Calculated properties

Formula  Symmetry  Functional  Volume per atom [A^3/atom]
rhombohedral AuCo  R-3m  EAM (force field)  14